Computed values

When a (010) slab of monoclinic PbCd3S4 (space group No. 8) (4.2 Å thick) is calculated with HISS+SOC, the ionization energy is 6.5 eV. We ran TASK on a (110) slab of orthorhombic KHS (space group No. 26) (4.1 Å thick) and found that its ionization energy is 4.4 eV. When a (11-20) slab of rhombohedral PdNiF6 (space group No. 148) (9.8 Å thick) is calculated with PBEsol+U, the ionization energy is 7.8 eV. When a (110) slab of orthorhombic NiMoO4 (space group No. 63) (14.1 Å thick) is calculated with HSE06, the ionization energy is 6.3 eV. When the (010) surface of Ag2CdSiSSe3 (space group Cm) (4.1 Å film) is calculated with LDA, the ionization energy is 5.6 eV. When a (100) slab of orthorhombic BaSrCdAs2 (space group No. 36) (6.7 Å thick) is calculated with GGA-PBEsol, the ionization energy is 3.7 eV. When a (0001) slab of hexagonal SnGe (space group No. 194) (hydrogen-terminated film, 14.1 Å thick) is calculated with r²SCAN+D3(BJ), the ionization energy is 4.5 eV. Measurements on BiSeI (Pnma) find an ionisation energy of 6.3 eV (approximate, BiOI contamination on sample surface). We ran r²SCAN+D3(BJ) on a sheet of BiSeI (space group P21/m) (2 layers) and found that its ionization energy is 6.3 eV.